Computed values

## monoclinic ZrO2 [P2_1/c], Si–Si defect pair (Si_Zr–Si_Zr), charge -1, spin 1/2, about C1 symmetry, nucleus: Zr with 7 O at 2.02 to 2.29 Å, 3.26 Å from the atom with the most spin
DD-PBE0 on HSE06 geometries results
remark: this charge is never the stable one
integrated spin magnetization in the atom's Voronoi volume: 0.115 electrons

## the reaction Ru(C2H5)Cp(CO)2* + O* → Ru(C2H5)Cp(CO)* + CO2* on Ru(10-11)
RPBE//rev-vdW-DF2 results
remark: the saddle is only one stage's, and another may be higher; the barrier may be far too high, as the path may not begin at the reactant's lowest pose; DFT didn't follow the whole path
energy barrier measured from the isolated adsorbed reactants: 1.66 eV

## aluminum nitride AlN, substitutional Hf on the Al site (Hf_Al), charge +1
r²SCAN + T-matrix results
remark: not checked against measurements; the defect's scattering is probably a little low; a charged defect's resonance can depend on the cell's size
lowest-lying phonon scattering resonance frequency, phase-shift derived, sharp or broad: 3.1 THz

## Mg substituting for Rh at the Σ3 (111)[1-10] symmetric tilt grain boundary in CsCl-type RhAl, one solute atom per 0.61 nm²
PBEsol results
remark: not checked against measurements; the fracture surfaces are metastable
Rice-Wang change in work of separation per solute atom, solute at its most stable site on either fracture surface (negative if embrittling): -1.66 eV

## zinc-blende InP [F-43m], C on P's site next to Se on P's site, charge 0, Cs symmetry, local vibrational mode: the highest of 3, mainly a stretch of In-C
RPBE at r²SCAN's lattice results
harmonic vibrational frequency (64-site supercell, single k-point): 536 cm^-1

## zirconium-doped, cation-deficient Zn0.67Mg0.33O, hexagonal BN-like polymorph with planarity enforced, 2.08% dopant and 2.08% compensating vacancies on cation sites, stress-free, one quasi-random Zn30Mg16ZrO48 cell
r²SCAN+rVV10 results
remark: the same calculation in HSE06 missed its lab check
calculated band gap Eg (counting any defect levels): 2.02 eV

## Pt2Al3 [P-3m1], free-standing 0.81 nm diameter [0001] nanowire, 17 atoms per repeat, as Al10Pt7
r2SCAN results
bond deficit of the ideal cut normalised to the bulk bond count (r_cut = 3.09 Å): 31 %
ratio of undercoordinated to total atoms Nuc/N_tot for the ideal bulk truncation: 82 %

## HCOOH(a) → HCO(a) + OH(a) on Rh(211) precovered with 2.8 × 10¹⁴ CH2CHCH2/cm², 1.07 nm² cell
harmonic transition-state theory on rev-vdW-DF2 results
remark: this method missed its lab check on clean surfaces' barriers; the layer rearranges into a higher form than its reference, and a lower one may exist
log₁₀ of the forward rate constant kf (s⁻¹) at 200 °C: 6.7
log₁₀ of the forward rate constant kf (s⁻¹) at 300 °C: 7.6
log₁₀ of the forward rate constant kf (s⁻¹) at 400 °C: 8.3

## regular Si-Si bond + F, near the SiO2/Si0.25Ge0.75(001) interface (Si0.25Ge0.75 relaxed), 0.7 Å into the Si0.25Ge0.75 from interface 2
HSE06 results
remark: one site in one model; not checked against measurements
F binding energy at fixed charge state q = 0 (free-atom reference, positive = bound): 3.49 eV
Eb vs. free F atom (EF = EV of Si0.25Ge0.75, positive when bound): 3.90 eV

## wurtzite GaN [P63mc], Li on Ga's site next to Sn on Ga's site, charge 0, spin 1/2, about C1 symmetry, nucleus: Ga with 4 N at 1.93 to 1.95 Å, 1.94 Å from the atom with the most spin
DD-PBE0 on HSE06 geometries results
remark: the isotropic part lacks core polarization
Fermi contact term for ⁶⁹Ga: -98.0 MHz
axial hyperfine coupling constant b of ⁶⁹Ga (with A∥ = a + 2b): -0.99 MHz

## C-type Y2O3, H–vacancy defect pair (H_i–Va_Y), charge -2, C1 symmetry
RPBE at r²SCAN's lattice results
bond length r(H–O) in the defect centre: 0.982 Å
H...O separation between the hydrogen of the defect and the closest acceptor it points towards: 2.167 Å

## amorphous multicomponent oxide with In, Ga and Zn cations in a mole ratio of 2:1:1, In atom (with a share of the trapped electrons; neighbours O at 2.19, 2.20 and 2.26 Å; nearest metal Zn at 2.61 Å; 2.71 Å from the defect) at interstitial H (charge -1; as a hydroxyl; nearest metals Ga at 2.4 Å, In at 2.5 Å, Ga at 2.7 Å, Zn at 2.7 Å and In at 2.7 Å)
r2SCAN results
remark: a learned potential made the glass; metals trap two of the electrons, and in HSE06 such forms are almost never as stable as charge +1; includes a lasting rearrangement of the glass
gain ΔNs in sphere-integrated s-state occupation, referenced to the same atom in the defect-free system: 0.21

## N substituting for O near the a-HfO2/a-SiO2 interface, 0.7 Å into the amorphous HfO2 from interface 1, at a site bonded to 1 Hf + 1 Si
HISS results
remark: one site in one model; shallow levels aren't counted
lowest-formation-energy charge state with the Fermi level at the valence band edge of amorphous HfO2: 2 e
q(EF = E_CBM), a-HfO2: -1 e

## unpassivated (110) face of rutile-structured SnO2, ordered monolayer of the phosphonic acid C11H25O3P (R-PO(OH)2 → RPO3H* + H*, R = undecyl, H* on a surface anion)
r²SCAN+rVV10 on rev-vdW-DF2 geometries results
remark: not checked against measurements; sensitive to the slab's thickness; a small difference, which magnifies errors; at one density or more, not every molecule is bonded to the surface; at one density or more, a proton has passed between the heads, so the equation gives their average form
grafting energy per additional molecule between grafting densities of 3.11 and 4.66 nm⁻² (negative = favourable): -2.1 eV

## Cu at the Σ9 (221)[1-10] symmetric tilt grain boundary in fcc Ir, substituting for Ir, 4.51 solute atoms per nm²
PBEsol with spin–orbit coupling + Landauer transport results
remark: the same calculation in r2SCAN missed its lab check on pure metals' clean boundaries; may not be converged
change in specific resistance relative to the clean grain boundary: 0.117 fΩ m²
ASR (area-specific resistance): 0.789 fΩ m²
mean probability of electron backscattering at the interface: 59.6 %
Landauer conductance per unit area: 0.7560 ×10¹⁵ S/m²

## rhombohedral perovskite LaAlO3, Mg–Ca defect pair (Mg_Al–Ca_La), charge 0
r2SCAN results
Bader partial charge q on one oxygen atom lying 4.3 Å from the defect center: -1.58 e
Bader partial charge q on one oxygen atom lying 5.0 Å from the defect center: -1.58 e